- trigonal K2RbCs3P2 (P3m1): PBEsol+D3(BJ) (remark: doubtful: it includes the strain energy of another functional's geometry) formation energy -0.27 eV/atom
- orthorhombic RuW (Pmma): r2SCAN meta-GGA formation energy 0.10 eV/atom
- orthorhombic HgPb2SeTe2 (Imm2): PET-MAD-S 1.6 (machine-learned potential) formation energy -0.38 eV/atom
- monoclinic ZnMgO2 (C2/m): GGA-PBEsol formation energy -2.11 eV/atom
- trigonal Sn2Au2YCa (P-3m1): PET-MAD-S 1.6 (machine-learned potential) formation energy -0.79 eV/atom
- cubic AlCuRuZr (F-43m): GGA-PBEsol formation energy -0.43 eV/atom
- Ba6NiAu (P-31c): HSE06 hybrid DFT formation energy -0.20 eV/atom
- monoclinic InScY2N4 (C2): PET-OMat-S (machine-learned potential) formation energy -1.28 eV/atom
- trigonal Ga2In4Te3Se3 (P3m1): rev-vdW-DF2 formation energy -0.39 eV/atom
- orthorhombic Ag4Hg (Immm): GGA-PBEsol formation energy 0.00 eV/atom
- La2MnAlO6 (R-3): r2SCAN meta-GGA formation energy -3.26 eV/atom
- tetragonal Al4InPSb4 (I-4): HSE06 hybrid DFT formation energy -0.33 eV/atom
- tetragonal Ru3WNb2Ti2 (P4mm): rev-vdW-DF2 (remark: doubtful: it includes the strain energy of another functional's geometry) formation energy -0.39 eV/atom
- tetragonal Cd4Se2STe (I-42m): r2SCAN meta-GGA formation energy -0.70 eV/atom
- SnBi3O7 (C2221): GGA-PBEsol formation energy -1.36 eV/atom
- triclinic BiAu5S4 (P-1): PET-OMat-S (machine-learned potential) formation energy -0.08 eV/atom